At the r2SCAN meta-GGA level, an As vacancy near the heterointerface of Al0.25Ga0.75As grown pseudomorphically on GaAs(001) (5.0 Å deep in Al0.25Ga0.75As from interface 1, site coordinated by 1 Al and 3 Ga) (remark: one site in one model; shallow levels aren't counted; the defect moves or rebonds away from this site; includes a wider rearrangement of the stack) shows a stable charge state q at E_F = E_V (GaAs) of 1 e and a most stable defect charge when the Fermi energy is at the bottom of the GaAs conduction band of -3 e.